## Hf5IrGa2 (Fmmm), neutral Ga vacancy, 32-atom cell, from the pure elements
PBEsol results
formation energy: 2.22 eV